At the PBEsol on r²SCAN geometries level, dissolved Re in Ni3Si (space group Pm-3m) (rich limits set by the pure elements or spontaneous vacancies, ignoring other compounds) (remark: the same calculation in r2SCAN missed its lab check) shows a Ni-rich equilibrium activation enthalpy of diffusion via V_Ni, with its most stable site as the zero of energy of 4.06 eV and a Si-rich equilibrium activation enthalpy of diffusion via V_Ni, with its most stable site as the zero of energy of 1.98 eV.